We ran r2SCAN on the tantalum tin sulfide TaSnS4 (P-3m1) (remark: doubtful: it includes the strain energy of another functional's geometry) and found that its heat of formation is -0.67 eV per atom.

When the platinum palladium selenide PtPdSe4 (P21/c) (uniaxial [001] strain of -1%) is calculated with HSEsol, the theoretical direct band gap is 1.352 eV.

We ran PBEsol on the hafnium zirconium tin oxide Hf2ZrSnO8 (Pmm2) and found that its crystal density is 8.662 g/cm3, its mean nearest-neighbor separation is 2.054 Å, its unit-cell edge length a is 3.565 Å, its b is 3.574 Å, its lattice parameter c is 10.45 Å and its avg. NN distance at the Sn site (4 neighbors) is 2.057 Å.

When AlGa3P2As2 (Fmm2) is calculated with r²SCAN+D3(BJ) (remark: doubtful: it includes the strain energy of another functional's geometry), the energy relative to the ordered Pmm2 structure is 0.824 meV atom⁻¹.